Computed values

When ordered Zr0.5Ti0.5Pt5P (space group I4/mmm) is calculated with DFT (PBEsol), the D(E) averaged from about 0.4 eV below to about 0.4 eV above EF is 0.494 states/eV per atom.